Computed values

1. Sb [Pm-3m]: LDA+SOC (remark: doubtful) density of states within about 0.2 eV of the Fermi level 0.496 states/eV per atom
2. Al-W-Mo compound Al2WMo [C2/m], (001)-plane biaxial strain: -2%: DFT-PBE density of states within about 0.2 eV of the Fermi level 0.543 states/eV per atom, mean Fermi velocity 6.543 10⁵ m/s
3. LiAlPI [R3m]: DFT-PBEsol (remark: doubtful) density of states within about 0.2 eV of the Fermi level 0.207 states/eV per atom
4. TiSi [Cmmm]: MS2 density of states within about 0.2 eV of the Fermi level 0.539 states/eV per atom, mean Fermi velocity 4.764 10⁵ m/s
5. Au-Ag-In compound AuAg3In2 [P-6m2], (0001)-plane biaxial strain: +3.6%: PBEsol+D3(BJ) density of states within about 0.2 eV of the Fermi level 0.230 states/eV per atom
6. lead titanium ruthenium oxide Pb2TiRuO6 [I4/m]: DFT-PBE density of states within about 0.2 eV of the Fermi level 0.601 states/eV per atom
7. Ni-Mo compound NiMo3 [P2/m]: DFT-PBEsol density of states within about 0.2 eV of the Fermi level 0.891 states/eV per atom, mean Fermi velocity 3.543 10⁵ m/s
8. Li-Mg-Sn compound LiMgSn [P63/mmc]: DFT-PBEsol density of states within about 0.2 eV of the Fermi level 0.380 states/eV per atom
9. HfCrNO [R3m]: DFT (LDA) density of states within about 0.2 eV of the Fermi level 0.425 states/eV per atom, mean Fermi velocity 2.507 10⁵ m/s, spin polarisation near the Fermi level -94.18 %, largest spin moment on one atom 1.062 μB
10. ScBN2 [Aem2]: DFT (LDA) density of states within about 0.2 eV of the Fermi level 0.049 states/eV per atom
11. lead niobium oxide PbNbO3 [Pm-3m]: DFT-PBEsol density of states within about 0.2 eV of the Fermi level 0.391 states/eV per atom, shear modulus (Hill average) 34.16 GPa, Young's modulus (Hill average) 96.84 GPa, elastic constant C11 348.1 GPa, elastic constant C12 119.8 GPa, elastic constant C44 10.43 GPa
12. Pt2GeSi [Pmc21], +3% (001) biaxial strain, out-of-plane dimension fixed: DFT-PBE density of states within about 0.2 eV of the Fermi level 0.291 states/eV per atom, energy relative to the unstrained cell 26.98 meV/atom, mean in-plane stress, positive in tension 8.216 GPa
13. Ag-Al compound AgAl [R-3m], under uniaxial strain of -2% in the [1-100] direction: DFT-PBEsol density of states within about 0.2 eV of the Fermi level 0.338 states/eV per atom, energy relative to the unstrained cell 0.203 meV/atom, uniaxial stress, positive in tension -0.728 GPa
14. Cs [Im-3m]: DFT-r2SCAN density of states within about 0.2 eV of the Fermi level 1.180 states/eV per atom, mean Fermi velocity 6.159 10⁵ m/s
15. Fe-Pd compound FePd [R-3m], at 1.5 GPa: DFT-PBEsol density of states within about 0.2 eV of the Fermi level 0.853 states/eV per atom, mean Fermi velocity 3.866 10⁵ m/s, spin polarisation near the Fermi level -67.23 %, largest spin moment on one atom 2.881 μB, enthalpy relative to the CsCl type structure -70.80 meV/atom [measured: FePd (CuAuI type, P4/mmm) at ambient pressure: ordered moment 2.85 μB (for Fe)]
16. InBNSb [Cm]: DFT-r2SCAN density of states within about 0.2 eV of the Fermi level 0.404 states/eV per atom, mean Fermi velocity 5.822 10⁵ m/s
17. tungsten titanium germanide WTiGe2 [Pmm2]: DFT-r2SCAN density of states within about 0.2 eV of the Fermi level 0.386 states/eV per atom, mean Fermi velocity 6.206 10⁵ m/s
18. indium copper oxide InCuO [Cmme], at 3 GPa: r2SCAN+D3(BJ) density of states within about 0.2 eV of the Fermi level 0.120 states/eV per atom
19. Pt-Ni-Ru-Al compound PtNi2RuAl2 [P4mm]: WC density of states within about 0.2 eV of the Fermi level 0.903 states/eV per atom
20. zirconium tin telluride ZrSnTe4, sheet, under an in-plane biaxial strain of +2%: DFT-PBE (remark: doubtful) density of states within about 0.2 eV of the Fermi level 0.370 states/eV per atom
21. Co-Fe compound CoFe [R-3m]: DFT-PBE density of states within about 0.2 eV of the Fermi level 1.084 states/eV per atom, mean Fermi velocity 2.946 10⁵ m/s, spin polarisation near the Fermi level -55.01 %, largest spin moment on one atom 2.447 μB [measured: CoFe (Pm-3m): ordered moment 2.9 μB (for Fe)]
22. Ga2PSb [R3m], same cell size and shape as In2PSb: DFT (LDA) density of states within about 0.2 eV of the Fermi level 0.087 states/eV per atom
23. CrCdSTe [P3m1]: revPBE density of states within about 0.2 eV of the Fermi level 0.538 states/eV per atom, mean Fermi velocity 3.474 10⁵ m/s, spin polarisation near the Fermi level 2.77 %, largest spin moment on one atom 3.142 μB
24. Ca-Ti-Sn compound CaTi2Sn2 [P4/nmm]: DFT-PBE (remark: doubtful) density of states within about 0.2 eV of the Fermi level 1.531 states/eV per atom, spin polarisation near the Fermi level 33.61 %
25. KLaRu2O6 [P4/mmm], -3% biaxial strain in the (100) plane, other dimensions held: DFT-PBEsol density of states within about 0.2 eV of the Fermi level 0.544 states/eV per atom, energy relative to the unstrained cell 37.01 meV/atom, mean in-plane stress, positive in tension -17.87 GPa
26. FeSi2 [P4/mmm], +1.5% uniaxial strain along [100], other dimensions held: DFT-PBE density of states within about 0.2 eV of the Fermi level 0.401 states/eV per atom, mean Fermi velocity 2.237 10⁵ m/s, energy relative to the unstrained cell 2.717 meV/atom, uniaxial stress, positive in tension 4.618 GPa
27. Ti [Im-3m]: DFT-r2SCAN density of states within about 0.2 eV of the Fermi level 2.224 states/eV per atom, mean Fermi velocity 3.025 10⁵ m/s
28. Au-In-Sn compound Au4In3Sn [Pmm2], under uniaxial strain of -2.4% in the [001] direction: r2SCAN+rVV10 density of states within about 0.2 eV of the Fermi level 0.300 states/eV per atom, uniaxial stress, positive in tension -1.275 GPa
29. NiPdGeSi [Pm], +2% (100) biaxial strain, out-of-plane dimension fixed: DFT-PBE density of states within about 0.2 eV of the Fermi level 0.286 states/eV per atom
30. Sn2AsBr [Amm2], -3% uniaxial strain along [100]: DFT (LDA) density of states within about 0.2 eV of the Fermi level 0.224 states/eV per atom, mean Fermi velocity 4.837 10⁵ m/s, energy relative to the unstrained cell 3.442 meV/atom, uniaxial stress, positive in tension -1.160 GPa
31. Al3GaN2As2 [Fmm2]: r2SCAN+rVV10 density of states within about 0.2 eV of the Fermi level 0.122 states/eV per atom
32. tetragonal SrSi2, under uniaxial strain of +1.2% in the [001] direction: DFT-PBE density of states within about 0.2 eV of the Fermi level 0.308 states/eV per atom, energy relative to the unstrained cell 1.181 meV/atom, uniaxial stress, positive in tension 1.483 GPa